Simulation summary

When Co2YSi2 [I4/mmm] is calculated with PBE, the density of states within about 0.2 eV of the Fermi energy is 0.584 states/eV per atom, the polarization-averaged intraband plasma energy is 3.853 eV, the ab-plane unscreened plasma frequency is 3.359 eV, the Drude plasma frequency for light polarized along c is 4.687 eV, the product of resistivity and electron mean free path, averaged over directions is 14.02 10⁻¹⁶ Ω m² and the product of resistivity and electron mean free path in the ab plane is 16.27 10⁻¹⁶ Ω m².

We ran r²SCAN+D3(BJ) on rhombohedral Hg2AsCl [R3m, no. 160] and found that its density of states within about 0.2 eV of the Fermi energy is 0.151 states/eV per atom.

We ran LDA on orthorhombic Ca2AlSb [Amm2, no. 38] and found that its density of states within about 0.2 eV of the Fermi energy is 0.698 states/eV per atom, its mean Fermi velocity ⟨v_F⟩ is 3.274 10⁵ m/s, its G_VRH is 27.76 GPa, its modulus of elasticity (Hill average) is 69.00 GPa, its Voigt-Reuss-Hill Poisson ratio ν_VRH is 0.243 and its polycrystalline longitudinal sound velocity is 4.800 km s⁻¹.

When LiBi [P4/mmm] (+2.4% uniaxial strain along [100], other dimensions held) is calculated with PBEsol, the density of states within about 0.2 eV of the Fermi energy is 0.332 states/eV per atom and the mean Fermi velocity ⟨v_F⟩ is 13.30 10⁵ m/s.

We ran PBEsol on Co3Au3Sn2 [Amm2] (-2% uniaxial strain along [100]) and found that its density of states within about 0.2 eV of the Fermi energy is 1.141 states/eV per atom, its spin polarisation in the vicinity of the Fermi level is -63.16 % and its highest spin moment of any atom is 1.566 μ_B.

We ran LDA on orthorhombic Pd3AlPb2Cl2 [Imm2, no. 44] (remark: doubtful: the k-mesh, or the interpolation on it, may be too coarse) and found that its density of states within about 0.2 eV of the Fermi energy is 0.339 states/eV per atom.

We ran PBE on hexagonal Pd4InBi [P-6m2, no. 187] (at 8 GPa) and found that its density of states within about 0.2 eV of the Fermi energy is 0.475 states/eV per atom.

We ran GFN1-xTB (tight binding) on trigonal Si2CGe [P3m1, no. 156] (+3% (0001) biaxial strain) and found that its density of states within about 0.2 eV of the Fermi energy is 0.166 states/eV per atom, its mean Fermi velocity ⟨v_F⟩ is 2.604 10⁵ m/s, its strain energy is 17.52 meV/atom and its average of the two in-plane principal stresses (tension taken as positive) is 5.025 GPa.

We ran r2SCAN on B2 TiRu [Pm-3m] (+2.4% uniaxial strain along [110], other dimensions held) and found that its density of states within about 0.2 eV of the Fermi energy is 0.223 states/eV per atom, its mean Fermi velocity ⟨v_F⟩ is 7.217 10⁵ m/s, its strain energy is 8.464 meV/atom and its uniaxial stress (tension positive) is 8.489 GPa.

When monoclinic PtAgCu4 [Pm, no. 6] is calculated with PBE, the density of states within about 0.2 eV of the Fermi energy is 0.295 states/eV per atom.

When L12 MnNi3 [Pm-3m] is calculated with PBEsol, the density of states within about 0.2 eV of the Fermi energy is 1.121 states/eV per atom, the spin polarisation in the vicinity of the Fermi level is 12.19 % and the highest spin moment of any atom is 2.963 μ_B. As measured, it has an ordered moment of 3.15 μB (for Mn, atomically ordered alloy, approximate value).

When cubic NbC [F-43m, no. 216] is calculated with PBE, the density of states within about 0.2 eV of the Fermi energy is 0.497 states/eV per atom and the mean Fermi velocity ⟨v_F⟩ is 5.343 10⁵ m/s.